formula & system & theory & remark & result \\
\hline
single Nb adatom on 1L-MoTe2 & unreacted with the surface & PBEsol & the same calculation in r2SCAN+rVV10 missed its lab check; rests on an intact structure that is metastable against reacting with the surface; the program warned about an electronic state & binding energy relative to the free atom (positive = bound) 2.65 eV \\
C-doped tetragonal (P42/nmc) Hf0.5Zr0.5O2 with C on 1.56% of anion sites and charge-compensating O vacancies on 1.56% of O sites & stress-free, one quasi-random Hf16Zr16CO62 cell & PBEsol & not checked against measurements & shortest axis of the pseudocubic unit cell 5.073 angstrom; intermediate-length cell edge in the pseudocubic setting 5.073 angstrom; largest of the three pseudocubic cell lengths 5.156 angstrom \\
Ge–Si bond cleavage in GeH(SiH3)(OH)-SiH3 (SiGe cluster model) by OH⁻ and N(CH3)4⁺ in aqueous solution & 3 further explicit waters, etchant at 1 mol/L, its parts already together, direct path with no adduct & PBE0-D3(BJ)/SMD//B3LYP-D4 & this method missed its lab check; the change with temperature is unreliable; ωB97M-V's barriers for Ge and SiGe are far above those from measured etch rates & base-10 logarithm of the per-bond Eyring rate in s⁻¹ at 80 °C and a pre-associated etchant concentration of 1 mol L⁻¹ -1.4 \\
clean Cu2O(111) surface & surface O atom (bonded to H and 3 Cu; 0.1 Å below the adsorbate-free surface's top heavy atom) beside reacted HF (split into F (on Cu) and H (on O)), coverage 0.81 per nm² & r²SCAN+rVV10 & another termination may be more stable; the surface is metastable, as it has a lower form; includes a rearrangement of the slab; other products may be lower & internuclear distance of the oxygen-hydrogen bond 0.97 angstrom; O-Cu bond length (min) 1.85 angstrom; longest O–Cu bond 1.93 angstrom \\
threefold-coordinated C adatom atop a second-layer C, bonded to three Si and carrying a dangling bond, near the nitridated SiO2/4H-SiC interface on the polar faces & 0.5 Å into the amorphous SiO2 from interface 1, the Si face, (0001), of 4H-SiC against nitrided SiO2, total charge 0, reaction: C-H → bare C + H in a nearby bond & r²SCAN + harmonic transition-state theory & one path at one site in one model; more than one step, with one saddle converged; a lower spin state wasn't relaxed; only H's modes are counted; no tunnelling; the same calculation in HSE06 missed its lab check & forward H/D kinetic isotope effect at 125 °C 3.4; forward H/D kinetic isotope effect at 400 °C 2.2 \\
sphalerite-type GaN with 18.8% Ca occupancy of the cation sites and a compensating vacancy fraction of 6.25% on the N sites & stress-free, one quasi-random Ga39Ca9N45 cell & r²SCAN+rVV10 & - & average Bader charge of Ga 1.59 e; average Bader charge of Ca 1.43 e; average Bader charge of N -1.66 e \\
fluorinated (010)-oriented beta-phase Ga2O3, fluorine areal density 11.6×10¹⁴ cm⁻² & ligand transfer F* + TiCl4 → Cl* + TiFCl3, which hands Cl to a top Ga atom (originally bonded to 3 F and 2 O; already with 2 Cl in place of as many F), 1.37 nm² cell & r²SCAN+rVV10 & the surface is metastable, as it has a lower form & zero-point correction to the adsorption energy before reaction 0.03 eV \\
SiMe3Cl adsorbed on bare amorphous HfO2 & coverage 0.84 per nm², reacted: split into SiC3H9 (on O) and Cl (on Hf), 1 Si-Cl bond opened & rev-vdW-DF2//r²SCAN+rVV10 & not checked against measurements; one small patch, and a learned potential made the glass; other products may be lower & adsorption energy of the reacted state relative to the gas-phase molecule (negative if exothermic) -2.58 eV \\